DFT results

compound & space group & theory & elastic constant C44 [GPa] & highest phonon frequency at q = 0 for the cell used in the calculation [cm⁻¹] & Hill-averaged Poisson ratio & speed of sound (longitudinal, polycrystalline) [km s⁻¹] & polycrystalline transverse sound velocity [km s⁻¹] & Debye temperature from elastic constants [K] \\
\hline
Cu3Se2 & P4mm & PET-OMat-S (machine-learned potential) & 11.96 & 228.7 & 0.384 & 3.776 & 1.639 & 214.3 \\